First-principles data

rhombohedral LaAg3F12 (R3) | r2SCAN | E_f -1.97 eV atom⁻¹
trigonal NiPtAl (P-3m1) | PBE | E_f -0.68 eV atom⁻¹
Au4Al (P4/mcc) | r2SCAN | E_f -0.13 eV atom⁻¹
hexagonal Mg2NiGe (P63/mmc) | r2SCAN | E_f -0.13 eV atom⁻¹
tetragonal KReO4 (potassium perrhenate) (I41/amd) | r²SCAN+rVV10 | E_f -2.02 eV atom⁻¹ [experimental value: KReO4 (I41/a): formation enthalpy = -264.02 kcal/mol (298 K)]
chalcopyrite CuGaTe2 (I-42d) | PBE | E_f -0.28 eV atom⁻¹ [experimental value: formation enthalpy = -168.2 kJ/mol]
tetragonal CsCuHgS2 (I-4m2) | r2SCAN | E_f -0.57 eV atom⁻¹
cubic ZnHfF6 (Fm-3m) | r2SCAN | E_f -3.50 eV atom⁻¹
orthorhombic TiOI (Pmmn) | r2SCAN | E_f -2.12 eV atom⁻¹
Cu3PS4 (I-42m) | HSE06 | E_f -0.40 eV atom⁻¹
tetragonal NpOs2Si2 (I4/mmm) | r2SCAN | E_f -0.70 eV atom⁻¹
tetragonal TaGaAl2 (I4/mmm) | r2SCAN | E_f -0.35 eV atom⁻¹
tetragonal Ag2TcF6 (P42/mnm) | r2SCAN | E_f -1.92 eV atom⁻¹
rhombohedral KAgF6 (R-3m) | r2SCAN | E_f -1.50 eV atom⁻¹
tetragonal KCuSe (P4/nmm) | r2SCAN | E_f -0.73 eV atom⁻¹
Hf3(BO3)4 (R-3) | PBE | E_f -2.78 eV atom⁻¹